DFT results

compound  case  theory  remark  smallest bond length r(N–In) at the defect centre (64-site cell, one-point Brillouin-zone sampling) [angstrom]
InP  N_P–V_P complex, charge +1, C1 symmetry  RPBE at r2SCAN's lattice  the structure may be metastable in r2SCAN  2.176